ScTa6Nb2 (Immm); r2SCAN; mean nearest-neighbour (NN) distance of tantalum for a coordination number of 8 2.879 angstrom
Mg3Ir2RhGa3 (P-62m); r2SCAN (remark: doubtful); density of electronic states g(E) within roughly 0.2 eV on either side of the Fermi level 0.352 states/eV per atom
cubic Ag1 Au1 Ga1 Sc1 (F-43m); r2SCAN; ΔH$_f$ -0.49 eV per atom
hexagonal Au1 Ca1 P1 (P6$_3$/mmc), (11-20) face, 8.5 Å thick film; PBEsol; IP 4.06 eV
monoclinic Co1 S1 Y2 (P2$_1$/m); PBEsol; magnetic moment 0.13 μB/atom
Ag3CuIn8 (P422), neutral In vacancy, 24-atom cell, from the pure elements; HSE06 (remark: doubtful: it includes the strain energy of another functional's geometry); E$_{form}$ 0.76 eV
tetragonal Ag1 Cu1 Pd4 Sc6 (I4/mmm); PBEsol; ΔH$_f$ -0.68 eV per atom
SrCuBi (P-6m2), Sn substituting for Bi, 1 in 8; SG4 (remark: doubtful); density of electronic states g(E) within roughly 0.4 eV on either side of the Fermi level 0.334 states/eV per atom
BaZnIn4 (P21/m), Rb substituting for Ba, 1 in 4; r2SCAN; density of electronic states g(E) within roughly 0.4 eV on either side of the Fermi level 0.379 states/eV per atom
monoclinic Co1 Cu3 (C2/m); PBEsol; lowest zone-center optical phonon frequency (negative if imaginary) 124.5 cm⁻¹
tetragonal Al4 Pt1 Rh3 (P4/mmm), neutral platinum vacancy (V$_{\mathrm{Pt}}$), supercell of 32 atoms; rev-vdW-DF2; density of electronic states g(E) within roughly 0.4 eV on either side of the Fermi level 0.314 states/eV per atom
hexagonal Ca1 Mg3 (P6$_3$/mmc), (10-11) face, 7.9 Å thick film; MS-PBEl; density of electronic states g(E) within roughly 0.2 eV on either side of the Fermi level 0.736 states/eV per atom
V2MoRu3 (P4/mmm), (101) surface, 11.1 Å film; PBEsol; surface energy per unit area 2.84 J m⁻²
CdHg2SSe2 (Cm), As substituting for S, 1 in 6; r2SCAN+D4 (remark: doubtful: it includes the strain energy of another functional's geometry); substitution energy E$_{sub}$ 1.87 eV
monoclinic Cd5 Pb1 S3 Se3 (Cm), neutral native selenium interstitial (Se$_{\mathrm{i}}$), 36-atom supercell, referenced to the pure elements; PBEsol; E$_{form}$ 0.88 eV
Ag5Al4 (I4/mmm); PET-OMat-S (machine-learned potential); lowest zone-center optical phonon frequency (negative if imaginary) 40.32 cm⁻¹
tetragonal Ag2 Al2 La1 (I4/mmm), (1 0 0) face, 4.5 Å thick film; r2SCAN; surface energy per unit area 1.18 J m⁻²
tetragonal Fe3 Mn1 Ni4 (I4/mmm); PET-OMat-S (machine-learned potential); shear modulus (VRH average) 76.94 GPa; VRH-averaged elastic modulus E 193.3 GPa; ω$_{max}$(Γ) of the simulation cell 301.0 cm⁻¹; Poisson's ratio (Voigt–Reuss–Hill average) 0.257; longitudinal sound velocity v$_l$ (polycrystalline) 5.285 km s⁻¹; transverse sound velocity v$_t$ of the polycrystalline aggregate 3.024 km s⁻¹
tetragonal Cu2 Nb1 (I4/mmm), (1 1 0) face, 9.6 Å thick film; r2SCAN; density of electronic states g(E) within roughly 0.2 eV on either side of the Fermi level 0.716 states/eV per atom
monoclinic C2 Hf2 N3 Nb3 (C2/m), (1 0 0) face, 9.2 Å thick film; HSE06; theoretical E$_g$ 0.00 eV
trigonal Co5 Pd3 (P3m1), (11-20) face, 5.2 Å thick film; HISS (remark: doubtful: the run may have ended in a false, metastable or unconverged electronic or spin state); magnetic moment 1.43 μB/atom
tetragonal ordered Mg$_{0.5}$Zn$_{0.5}$S (I-42d), (1 1 0) face, 7.8 Å thick film; BLYP; IP 5.97 eV
hexagonal Ca1 In2 La1 Pt4 (P-6m2), (11-20) face, 6.9 Å thick film; HSE06 (remark: doubtful: it includes the strain energy of another functional's geometry); surface energy per unit area 1.04 J m⁻²
ZrTiSe2Te2, Ta substituting for Zr in a sheet, 1 in 12; r2SCAN (remark: doubtful); total spin magnetic moment of the cell 1 μB; largest atomic spin magnetic moment 0.123 μB
Co3RhAs4P4 (P1); r2SCAN; threshold energy for strong absorption (10 per micrometer) 1.131 eV; reflectance (589 nm) 48.39 %; 589 nm refractive index 5.046; extinction coefficient k at 589 nm 1.599; 193 nm refractive index 1.514; extinction coefficient k at 193 nm 2.591
BaPd2Sn2 (P4/nmm); r2SCAN; ΔH$_f$ -0.75 eV per atom
Cs2PbF6 (P-3m1); vdW-DF-cx; theoretical HOMO-LUMO gap 3.899 eV
MgHg2Se3 (Imm2), (100) surface, 10.8 Å film; EV93; IP 5.29 eV
PdCu3 (P63/mmc), neutral N interstitial, 24-atom cell; LDA; density of electronic states g(E) within roughly 0.4 eV on either side of the Fermi level 0.340 states/eV per atom
tetragonal Al2 Mg6 Sr1 (P4/mmm); rev-vdW-DF2; density of electronic states g(E) within roughly 0.4 eV on either side of the Fermi level 0.417 states/eV per atom
MgNi2Si2 (I4/mmm), Zn substituting for Si, 1 in 10; HSE06; density of electronic states g(E) within roughly 0.4 eV on either side of the Fermi level 0.355 states/eV per atom
tetragonal Ca1 Cu1 Ni1 Si2 (I-4m2), neutral copper vacancy (V$_{\mathrm{Cu}}$), supercell of 25 atoms; r2SCAN+rVV10; density of electronic states g(E) within roughly 0.4 eV on either side of the Fermi level 0.470 states/eV per atom